Calculated properties

r²SCAN+rVV10 run on one adsorbed Fe atom on the bare (10-10) surface of AlN (remark: this method missed its lab check on barriers; a lower route may have been missed) finished: E_d (hopping, easiest direction) = 0.333 eV
RPBE at r²SCAN's lattice run on cubic carbon (Fd-3m), substitutional Al adjacent to substitutional N, charge -1, Cs symmetry, atom: the defect's N, with 2 C and 1 Al as neighbours finished: highest single-atom vibrational wavenumber with all other atoms frozen = 1032 cm⁻¹
rev-vdW-DF2 run on C2 adsorbed on Si/Ti-terminated Ti5Si3(0001) (remark: the program warned about an electronic state; an adsorbed atom has sunk below the surface) finished: total net Bader charge summed over the adsorbate atoms = -2.61 e, adsorption-induced work function change at a coverage of one adsorbate per 1.44 nm² = -0.06 eV, maximum harmonic vibrational wavenumber of the adsorbate = 752 cm⁻¹
HSE06 run on monoclinic hafnium(IV) oxide (P2_1/c), substitutional C on the O site adjacent to substitutional Nb on the Hf site, charge -2, spin 1/2, on the O site with 4 Hf at a mean 2.20 Å, about C1 symmetry, nucleus: Hf with 6 O at 2.06 to 2.27 Å and 1 C at 2.20 Å, 3.43 Å from the atom with the most spin finished: spin density integrated over the atom's Voronoi cell = 0.011 electrons, atomic d spin population ρ_d (PAW sphere) = 0.011 electrons